Q: What does DFT-HSE06 give for tetragonal rubidium fluoride RbF2 [I4/mmm]?
A: The calculated band gap is 4.40 eV.